First-principles data

Within DD-RSH-CAM, Ga₄Al₂P₃As₃ in P4̄m2, No. 115 is found to have a theoretical smallest valence-to-conduction band gap at the same k-point of 2.106 eV.

Within LDA, wurtzite MgSe in P63mc (+0.75% uniaxial strain along [1-100]) is found to have an energy relative to the unstrained structure of 0.163 meV atom⁻¹ and an axial stress under uniaxial loading (tensile positive) of 0.323 GPa.

Within LDA, Ca₂OPo in P4/nmm, No. 129 (remark: without LO-TO splitting) is found to have a highest phonon wavenumber at q = 0 (without LO–TO splitting) of 443 cm-1.

Experiment gives unstrained Fe3Ge (cubic L1_2 (ε1), Pm-3m) a saturation moment per atom of 1.65 μB (0 K). L12 Fe₃Ge (+1.6% biaxial strain in the (001) plane, other dimensions held) was studied in LDA+SOC, where its net magnetization equals 1.58 μB per atom.

CsMg4P2As in P4/mmm was studied in PBEsol (remark: without LO-TO splitting), where its highest phonon wavenumber at q = 0 (without LO–TO splitting) equals 345 cm-1.

Mg₂Cd₃HgSe₆ in P3m1, No. 156 was studied in r2SCAN, where its lowest optical phonon frequency at Γ (imaginary shown as negative) equals 18.42 cm-1, its direction-averaged lattice contribution to the thermal conductivity at 300 K equals 2.348 W m-1 K-1, its phonon thermal conductivity perpendicular to the c-axis at 300 K equals 2.953 W m-1 K-1 and its Tr(κL)/3 at 300 K with zero isotopic mass variance equals 2.403 W m-1 K-1.

Sc₄HfTiIn₆ in I4/mmm, No. 139 was studied in N12 (remark: doubtful), where its energy of mixing ΔE_mix (reference states: Sc₂HfIn₃ and Sc₂TiIn₃, both in space group P4/mmm) equals 2.759 meV atom⁻¹.

iron platinum in P4/nmm, No. 129 was studied in PBEsol+DMFT, where its largest lasting magnetic moment of any d shell in the paramagnetic regime equals 2.203 μB and its max. instantaneous d moment equals 2.602 μB.

Within HSE06, YV₂Ga₂ in I4/mmm, No. 139 (at 5 GPa) is found to have a volume per atom of 16.7 Å3/atom.

VIr₃ in Pm3̄m, No. 221 was studied in PBEsol, where its near-Fermi-level density of states (DOS, window half-width ≈ 0.2 eV) equals 0.552 states/eV per atom, its ⟨vF⟩ equals 4.756 10⁵ m/s, its directionally averaged bare plasma frequency equals 5.563 eV and its ⟨ρλ⟩ (orientational average) equals 10.34 10⁻¹⁶ Ω m².

Within r2SCAN, Ba₂AgO₄ in I4/mmm, No. 139 is found to have a phonon-limited basal-plane resistivity at 300 K of 18.71 μΩ-cm, a dimensionless electron–phonon coupling λel-ph of 0.237 and a conduction-electron mean free path at 300 K of 12.10 nm.

Within PBEsol+DMFT, nickel diselenide in P3̄m1, No. 164 (+2.4% biaxial strain in the (0001) plane, other dimensions held) is found to have a largest lasting magnetic moment of any d shell in the paramagnetic regime of 0.084 μB, a max. instantaneous d moment of 1.087 μB and a quasiparticle mass renormalisation of 1.160.